With SevenNet-0 (machine-learned potential), we obtain for BaPbMgF6 (Cmcm) (remark: doubtful: the cell and its end members may not have kept one structure) a formation energy referenced to the I4/mmm phases of Ba2MgF6 and Pb2MgF6 of -18.24 meV per atom.